Calculated properties

The complex formed by N at the O position and P at the Si position in α-quartz SiO2 (P3_221) (charge +1, spin 1/2, about C1 symmetry, nucleus: P with 3 O at 1.53 Å and 1 N at 1.62 Å, part of the defect, 1.62 Å from the atom with the most spin) was studied in DD-PBE0 on HSE06 geometries, where its Voronoi spin population of the atom equals 0.009 electrons.
The complex formed by Mg at the Si position and a Si-site vacancy in 4H-SiC (P6_3mc) (4H polytype, charge +1, spin 3/2, on the quasi-cubic site of Si and the quasi-cubic site of Si, about C1 symmetry, nucleus: C with 4 Si at 1.88 to 1.90 Å, 2.94 Å from the atom with the most spin) was studied in r2SCAN on HSE06 geometries (remark: a state with opposed spins is lower; the ground state is unsure), where its Voronoi spin population of the atom equals 0.095 electrons.
The complex formed by Al at the Hf position and H in an interstitial position in monoclinic HfO2 (charge -1, spin 1/2, about C1 symmetry, nucleus: Hf with 7 O at 2.05 to 2.24 Å, 3.43 Å from the atom with the most spin) was studied in PBEsol on HSE06 geometries (remark: this charge is never the stable one), where its Voronoi spin population of the atom equals 0.036 electrons.
Within HSE06, a substitutional Rh impurity in diamond cubic Si (charge 0, spin 1/2, about C3v symmetry, nucleus: Si with 1 Rh at 2.34 Å and 3 Si at 2.34 Å, with the most spin) (remark: sensitive to the k-mesh) is found to have a Voronoi spin population of the atom of 0.238 electrons, a s-orbital spin population in the atom's PAW sphere of 0.012 electrons, a spin-up minus spin-down p occupation in the atom's PAW sphere of 0.088 electrons and an atomic d spin population ρd (PAW sphere) of -0.001 electrons.
O at the N position in β-Si3N4 (charge -2, spin 1/2, on the N site with 3 Si at a mean 1.74 Å, about C1 symmetry, nucleus: Si with 1 O at 1.68 Å and 3 N at 1.79 to 1.83 Å, 2.92 Å from the atom with the most spin) was studied in DD-PBE0 on HSE06 geometries (remark: this charge is never the stable one), where its Voronoi spin population of the atom equals 0.172 electrons.
Within DD-PBE0 on HSE06 geometries, the complex formed by Al at the Si position and an O-site vacancy in sinoite (Si2N2O) (charge 0, spin 1/2, about C1 symmetry, nucleus: Si with 3 N at 1.71 Å, with the most spin) (remark: this charge is never the stable one) is found to have a Voronoi spin population of the atom of 0.451 electrons.